hybrid DFT (HSE06) run on wurtzite GaN (P63mc), Pd on Ga's site, charge -1, spin 1, about Cs symmetry, nucleus: Ga with 4 N at 1.90 to 1.96 Å, 3.24 Å from the atom with the most spin, mean of 2 alike (remark: the isotropic part lacks core polarization) finished: isotropic ⁶⁹Ga hyperfine coupling a = -17.3 MHz, axial ⁶⁹Ga hyperfine coupling b (A∥ = a + 2b) = 0.52 MHz